Calculated properties

- a-InGaZnO (In:Ga:Zn = 2:1:3), In atom (bonded to 5 O; to 6 O without the defect; 2.45 Å from the defect) at an O vacancy holding two H (charge +2; as one H on metal and a hydroxyl; the missing O was bonded to 1 In and 2 Zn; nearest metals Zn at 1.9 Å, In at 2.2 Å, Zn at 2.4 Å, In at 3.1 Å and Zn at 3.6 Å): HSE06 on r2SCAN geometries (remark: such values missed their lab check, which had only other elements; a learned potential made the glass; the sign means little, as η is near 1) ¹¹⁵In C_Q 95 MHz
- low-density amorphous InGaZnO4 (5.24 g/cm³), In atom (bonded to 6 O at 2.05 to 2.34 Å), pristine structure from quench run 5: r2SCAN (remark: such values missed their lab check, which had only other elements; a learned potential made the glass) ¹¹⁵In C_Q -289 MHz, asymmetry parameter of the nuclear quadrupole interaction 0.78
- a-InGaZnO (In:Ga:Zn = 2:1:1), In atom (bonded to 5 O; 3.50 Å from the defect) at an O vacancy holding one H (charge +1; as H on metal; the missing O was bonded to 2 In and 2 Zn; nearest metals Zn at 2.0 Å, In at 2.2 Å, In at 2.2 Å, Zn at 2.5 Å and Zn at 3.5 Å): HSE06 on r2SCAN geometries (remark: such values missed their lab check, which had only other elements; a learned potential made the glass) ¹¹⁵In C_Q -169 MHz
- amorphous In-Zn oxide (In:Zn = 1:3), In atom (bonded to 5 O at 2.10 to 2.20 Å), defect-free, quenched sample 1: r2SCAN (remark: such values missed their lab check, which had only other elements; a learned potential made the glass; the sign means little, as η is near 1) ¹¹⁵In C_Q 218 MHz, asymmetry parameter of the nuclear quadrupole interaction 0.92
- a-InGaZnO (In:Ga:Zn = 2:2:1), In atom (neighbours O at 2.13, 2.16, 2.26, 2.41 and 2.44 Å; H at 1.89 Å; nearest metal In at 3.25 Å; 1.89 Å from the defect) at interstitial H (charge -1; as H on metal; nearest metals In at 1.9 Å, In at 2.0 Å, Zn at 2.5 Å, Ga at 2.7 Å and Zn at 3.1 Å): LAK on r2SCAN geometries (remark: such values missed their lab check, which had only other elements; a learned potential made the glass; usually not the lowest form at this charge; includes a lasting rearrangement of the glass; the sign means little, as η is near 1) ¹¹⁵In C_Q 134 MHz, asymmetry parameter of the nuclear quadrupole interaction 0.95
- In2O3 with an amorphous structure, In atom (bonded to 6 O; 3.86 Å from the defect) at an O vacancy (charge +2; the missing O was bonded to 3 In; nearest metals In at 2.4 Å, In at 2.6 Å, In at 2.8 Å, In at 3.8 Å and In at 3.9 Å): LAK on r2SCAN geometries (remark: such values missed their lab check, which had only other elements; a learned potential made the glass) ¹¹⁵In C_Q -185 MHz
- a-InGaZnO (In:Ga:Zn = 10:1:1), In atom (bonded to 4 O and 1 H; to 4 O without the defect; 1.97 Å from the defect) at an O vacancy holding two H (charge +2; as one H on metal and a hydroxyl; the missing O was bonded to 3 In and 1 Zn; nearest metals In at 1.9 Å, In at 2.3 Å, Zn at 2.6 Å, In at 2.8 Å and In at 3.4 Å): HSE06 on r2SCAN geometries (remark: such values missed their lab check, which had only other elements; a learned potential made the glass) ¹¹⁵In C_Q -318 MHz
- a-InGaZnO (In:Ga:Zn = 3:1:1), In atom (bonded to 5 O; to 6 O without the defect; 2.45 Å from the defect) at an O vacancy holding two H (charge +2; as one H on metal and a hydroxyl; the missing O was bonded to 2 In and 2 Zn; nearest metals In at 2.0 Å, Zn at 2.2 Å, In at 2.4 Å, Zn at 2.7 Å and Zn at 3.1 Å): HSE06 on r2SCAN geometries (remark: such values missed their lab check, which had only other elements; a learned potential made the glass) ¹¹⁵In C_Q 312 MHz
- amorphous In-Ga-Zn oxide (In:Ga:Zn = 1:3:2), In atom (with a share of the trapped electrons; neighbours O at 2.12, 2.15 and 2.23 Å; nearest metal Ga at 2.67 Å; 1.44 Å from the defect) at an O vacancy (charge 0; the missing O was bonded to 2 In, 1 Ga and 1 Zn; nearest metals In at 1.4 Å, Ga at 1.6 Å, In at 2.5 Å, Zn at 2.6 Å and Ga at 3.7 Å): LAK on r2SCAN geometries (remark: such values missed their lab check, which had only other elements; a learned potential made the glass; the sign means little, as η is near 1) ¹¹⁵In C_Q -322 MHz, asymmetry parameter of the nuclear quadrupole interaction 0.97
- amorphous In-Zn-O with In:Zn = 5:1, In atom (bonded to 5 O; to 6 O without the defect; 3.14 Å from the defect) at interstitial H (charge -1; as a hydroxyl; nearest metals In at 2.4 Å, In at 2.6 Å, In at 2.6 Å, In at 2.9 Å and In at 3.0 Å): r2SCAN (remark: such values missed their lab check, which had only other elements; a learned potential made the glass; it may ionize in a larger cell; metals trap two of the electrons, and in HSE06 such forms are almost never as stable as charge +1; includes a lasting rearrangement of the glass) ¹¹⁵In C_Q 299 MHz, asymmetry parameter of the nuclear quadrupole interaction 0.22
- amorphous In-Ga-O with In:Ga = 3:1, In atom (with a share of the trapped electrons; neighbours O at 2.11, 2.17, 2.28 and 2.58 Å; nearest metal In at 2.79 Å; 2.97 Å from the defect) at an O vacancy holding one H (charge -1; as H on metal; the missing O was bonded to 3 In and 1 Ga; nearest metals Ga at 1.6 Å, In at 2.3 Å, In at 2.6 Å, In at 3.0 Å and In at 3.6 Å): r2SCAN (remark: such values missed their lab check, which had only other elements; a learned potential made the glass; it may ionize in a larger cell; metals trap two of the electrons, and in HSE06 such forms are almost never as stable as charge +1) ¹¹⁵In C_Q 249 MHz, asymmetry parameter of the nuclear quadrupole interaction 0.73
- a-InGaZnO (In:Ga:Zn = 4:2:3), In atom (bonded to 5 O; 2.97 Å from the defect) at an O vacancy holding two H (charge +2; as one H on metal and a hydroxyl; the missing O was bonded to 3 In; nearest metals In at 2.0 Å, In at 2.2 Å, In at 2.2 Å, Ga at 3.0 Å and Zn at 3.1 Å): r2SCAN (remark: such values missed their lab check, which had only other elements; a learned potential made the glass) ¹¹⁵In C_Q 203 MHz, asymmetry parameter of the nuclear quadrupole interaction 0.64
- a-InGaZnO (In:Ga:Zn = 3:1:2), In atom (bonded to 5 O; to 6 O without the defect; 2.53 Å from the defect) at an O vacancy holding one H (charge +1; as H on metal; the missing O was bonded to 3 In and 1 Zn; nearest metals Zn at 2.0 Å, In at 2.2 Å, In at 2.5 Å, In at 2.5 Å and In at 3.6 Å): HSE06 on r2SCAN geometries (remark: such values missed their lab check, which had only other elements; a learned potential made the glass) ¹¹⁵In C_Q -242 MHz
- amorphous In-Zn-O with In:Zn = 1:1, In atom (bonded to 5 O; 3.73 Å from the defect) at interstitial H (charge +1; as a hydroxyl; nearest metals In at 2.5 Å, In at 2.6 Å, In at 2.9 Å, In at 3.2 Å and Zn at 3.2 Å): HSE06 on r2SCAN geometries (remark: such values missed their lab check, which had only other elements; a learned potential made the glass; includes a lasting rearrangement of the glass) ¹¹⁵In C_Q 182 MHz
- a-InGaZnO (In:Ga:Zn = 4:1:1), In atom (bonded to 5 O at 2.07 to 2.33 Å), pristine structure from quench run 2: r2SCAN (remark: such values missed their lab check, which had only other elements; a learned potential made the glass) ¹¹⁵In C_Q -275 MHz, asymmetry parameter of the nuclear quadrupole interaction 0.32
- amorphous In-Ga-O with In:Ga = 2:1, In atom (bonded to 6 O at 2.12 to 2.24 Å), pristine structure from quench run 2: r2SCAN with semicore states (remark: such values missed their lab check, which had only other elements; a learned potential made the glass; the sign means little, as η is near 1) ¹¹⁵In C_Q 155 MHz
- a-InGaZnO (In:Ga:Zn = 2:1:2), In atom (bonded to 5 O; 3.92 Å from the defect) at an O vacancy holding one H (charge +1; as H on metal; the missing O was bonded to 3 In; nearest metals In at 2.1 Å, In at 2.1 Å, In at 2.6 Å, In at 3.3 Å and Zn at 3.5 Å): LAK on r2SCAN geometries (remark: such values missed their lab check, which had only other elements; a learned potential made the glass) ¹¹⁵In C_Q -264 MHz
- amorphous In-Ga-O with In:Ga = 1:1, In atom (bonded to 6 O at 2.02 to 2.47 Å), pristine structure from quench run 1: r2SCAN with semicore states (remark: such values missed their lab check, which had only other elements; a learned potential made the glass) ¹¹⁵In C_Q -305 MHz
- a-InGaZnO (In:Ga:Zn = 5:1:6), In atom (with a share of the trapped electrons; neighbours O at 2.08, 2.16, 2.27 and 2.30 Å; nearest metal Ga at 2.85 Å; 1.77 Å from the defect) at an O vacancy (charge 0; the missing O was bonded to 1 In, 1 Ga and 2 Zn; nearest metals Ga at 1.7 Å, In at 1.8 Å, Zn at 1.9 Å, Zn at 2.8 Å and Zn at 2.9 Å): LAK on r2SCAN geometries (remark: such values missed their lab check, which had only other elements; a learned potential made the glass) ¹¹⁵In C_Q -182 MHz, asymmetry parameter of the nuclear quadrupole interaction 0.70